DFT results

With r2SCAN+rVV10, we obtain for the reaction N-H* + RuO4 → N-RuO3(OH)* (with one of the surface's N pulled off it and onto the Ru in the product's settled form) on aminated monoclinic HfO2(001), with 3.8 bridging NH2 and 3.8 bridging OH per nm² (1.06 nm² cell) (remark: this method missed its lab check on barriers; includes a rearrangement of the surface; the slab has a lower form) an activation energy from the adsorbed state of 1.56 eV.

Calculations on the reaction Hf(NMe2)4 → Hf(NMe2)3* + NMe2* (Hf(NMe2)4 = tetrakis(dimethylamido)hafnium) on (0001)-oriented hexagonal La2O3 with a hydroxyl-terminated surface carrying 10.0 OH sites per nm² (1.20 nm² supercell) with r2SCAN+rVV10 (remark: this method missed its lab check on barriers; a lower path may exist; includes a rearrangement of the surface; the slab has a lower form; the surface has many forms, and lower ones may exist) yield an activation energy from the adsorbed state of 1.32 eV.

Calculations on the reaction [C6H6N]* + Mo(MeCp)(CO)2(NO) → [C6H6N]Mo(MeCp)(CO)(NO)* + CO (Mo(MeCp)(CO)2(NO) = dicarbonyl(methylcyclopentadienyl)(nitrosyl)molybdenum) at a full inhibitor layer of aniline (bound by aniline → C6H6N* + ½ H2; 4.5 per nm²) on clean TiN(100) surface (1.78 nm² supercell) with optB88-vdW//r2SCAN+rVV10 (remark: not checked against measurements; from a constrained structure, not a true saddle; its electronic state is in doubt) yield an activation energy from the adsorbed state of 4.30 eV.

With rev-vdW-DF2//r2SCAN+rVV10, we obtain for an inhibitor layer of butanethiol (bound by BuSH → C4H9S* + ½ H2) on clean Cu(100) (1.01 nm² supercell) (remark: r2SCAN+rVV10 missed its lab check on layers' densities and losses) a θ_sat, until sites run out or further molecules gain over 1.3 eV less than the first of 5.9 molecules per nm².

With transition-state theory on optB88-vdW//r2SCAN+rVV10, we obtain for H2O adsorbed on a full inhibitor layer of octylphosphonic acid (bound by OctPO3H2 + OH* → PC8H18O3* + H2O; 4.1 per nm²) on OH-terminated amorphous SiO2 (4.1 OH nm⁻²) (1.45 nm² supercell) (remark: r2SCAN+rVV10 missed its lab check on layers' densities and losses; one patch of a glass that a learned potential made; the reference surface relaxed to a lower form; the slab has a lower form) an Arrhenius desorption activation energy of the intact molecule at 250 °C of 0.82 eV, a log10[k_des,mol (s⁻¹)] at 150 °C of 7.7, a log10[k_des,mol (s⁻¹)] at 250 °C of 9.6, a log10[k_des,mol (s⁻¹)] at 350 °C of 10.9 and a log10[k_des,mol (s⁻¹)] at 450 °C of 11.8.

Calculations on the reaction MoCl5 → MoCl4* + Cl* at a full inhibitor layer of (3-aminopropyl)triethoxysilane (bound by APTES → SiC7H18NO2* + C2H5O*; 1.3 per nm²), less one molecule per cell, on clean W(110) (1.48 nm² supercell) with optB88-vdW//r2SCAN+rVV10 (remark: not checked against measurements) yield a transition-state level, with the zero of energy at the separated reactants of -6.41 eV and a shift of the transition-state energy by the inhibitor, inhibited less uninhibited surface, each at its best site of -0.42 eV.

Calculations on the reaction Ru(tmm)(CO)3 → C7H5O3Ru* + H* (by C-H scission; Ru(tmm)(CO)3 = tricarbonyl(trimethylenemethane)ruthenium) at a full inhibitor layer of diethyl sulfide (bound by Et2S → C2H5S* + C2H5*; 2.5 per nm²) on clean Ru(0001) (1.57 nm² supercell) with optB88-vdW//r2SCAN+rVV10 (remark: not checked against measurements; from a constrained structure, not a true saddle; the inhibitors move aside, over an unknown barrier; the top may be a constrained point on the way into the layer) yield a transition-state level, with the zero of energy at the separated reactants of 0.32 eV and a shift of the transition-state energy by the inhibitor, inhibited less uninhibited surface, each at its best site of 3.05 eV.

With optB88-vdW//r2SCAN+rVV10, we obtain for bis(ethylcyclopentadienyl)ruthenium adsorbed on a full inhibitor layer of (dimethylamino)trimethylsilane (bound by SiMe3(NMe2) + H* → SiC3H9* + C2H7N; 2.8 per nm²) on model of the native oxide film on cobalt, wurtzite CoO(0001) with bridging OH at a surface density of 5.7 nm⁻² (1.40 nm² supercell) (remark: not checked against measurements; this method nearly closes the oxide's gap) a non-dissociative adsorption energy (negative if bound) of -0.81 eV.

With transition-state theory on optB88-vdW//r2SCAN+rVV10, we obtain for the reaction MoCl5 → MoCl5* (between the inhibitors) at a full inhibitor layer of bis(dimethylamino)dimethylsilane (bound by SiMe2(NMe2)2 + H* → SiC4H12N* + C2H7N; 1.8 per nm²) on amorphous Al2O3 with 7.2 OH per nm² (1.11 nm² cell, gas at 10 Pa) (remark: not checked against measurements; from a constrained structure, not a true saddle; one patch of a glass that a learned potential made; the slab has a lower form; the top may be a constrained point on the way into the layer; with estimated vibrations) an Arrhenius activation energy referenced to the adsorbed state at 400 °C of 0.26 eV, a log10 of the reverse rate constant in s⁻¹ at 400 °C of 4.1 and a log10 of the forward rate per site in s⁻¹ at 400 °C, ignoring the reverse reaction of 2.9.

Calculations on the reaction O-H* + HfCp(NMe2)3 → O-Hf(C5H5)(NMe2)2* + HNMe2 (HfCp(NMe2)3 = (cyclopentadienyl)tris(dimethylamido)hafnium) on 2×1 reconstruction of Si(100) with one OH and one H coadsorbed on each dimer and OH at the same end of every dimer in a row (surface cell area 1.18 nm², p = 10 Pa) with transition-state theory on HSE06-D3(BJ)//r2SCAN+rVV10 (remark: r2SCAN+rVV10 missed its lab check on sticking probabilities) yield a base-10 logarithm of the per-site net rate in s⁻¹ at 150 °C, assuming no competing reactions of 4.1, a base-10 logarithm of the per-site net rate in s⁻¹ at 250 °C, assuming no competing reactions of 4.1, a base-10 logarithm of the per-site net rate in s⁻¹ at 350 °C, assuming no competing reactions of 4.0 and a base-10 logarithm of the per-site net rate in s⁻¹ at 450 °C, assuming no competing reactions of 3.5.

With rev-vdW-DF2//r2SCAN+rVV10, we obtain for the reaction Al(iBu)3 → C12H26Al* + H* (by C-H scission; Al(iBu)3 = triisobutylaluminium) at a full inhibitor layer of butanethiol (bound by BuSH → C4H9S* + ½ H2; 5.9 per nm²) on bare Mo(110) (1.54 nm² cell) (remark: not checked against measurements; from a constrained structure, not a true saddle; the inhibitors move aside, over an unknown barrier) a transition-state level, with the zero of energy at the separated reactants of 3.05 eV, an activation energy from the adsorbed state of 3.68 eV and a shift of the transition-state energy by the inhibitor, inhibited less uninhibited surface, each at its best site of 5.18 eV.

With transition-state theory on rev-vdW-DF2//r2SCAN+rVV10, we obtain for the reaction Ru(tmm)(CO)3 → Ru(tmm)(CO)2* + CO (Ru(tmm)(CO)3 = tricarbonyl(trimethylenemethane)ruthenium) at a full inhibitor layer of aniline (bound by aniline + OH* → C6H6N* + H2O; 2.7 per nm²), less one molecule per cell, on amorphous MoO3 with an OH density of 4.1 nm⁻², as a model of native Mo oxide (surface cell area 1.46 nm², p = 10 Pa) (remark: not checked against measurements; a structure isn't fully relaxed; from a constrained structure, not a true saddle; one patch of a glass that a learned potential made; with estimated vibrations) a log10 of the reverse rate constant in s⁻¹ at 250 °C of 5.6.